First-principles data

CO2Ti6 (P-31m) | r²SCAN | atomic volume 12 Å3/atom